Task: estimate the DFT (r2SCAN) result for La2Ag3Al5 [P-4m2].
Answer: mean Bader basin volume (La) 23.8 Å³, mean Bader basin volume (Ag) 24.9 Å³ and mean Bader basin volume (Al) 18.7 Å³

Task: estimate the hybrid DFT (HSE06) result for Ag2 Cl6 Hg1 Mn1 [R3, no. 146].
Answer: calculated band gap 2.5 eV

Task: estimate the DFT (r2SCAN) result for Co1 Ga5 Y1 [P4/mmm, no. 123].
Answer: states at the Fermi level per eV per atom of its element (Y 4d) 0.30, states at the Fermi level per eV per atom of its element (Co 3d) 0.51, states at the Fermi level per eV per atom of its element (Ga 4s) 0.032 and states at the Fermi level per eV per atom of its element (Ga 4p) 0.16

Task: estimate the DFT (r2SCAN) result for Ir1 Zn3 Zr4 [Pmmm, no. 47] (remark: metallic, and in good metals electrons carry most of the heat).
Answer: bulk over shear modulus 3.11, longitudinal sound speed 4.65 km/s, transverse sound speed 2.21 km/s, mean sound speed 2.48 km/s, Debye temperature 281 K and minimum lattice thermal conductivity 0.73 W/(m K)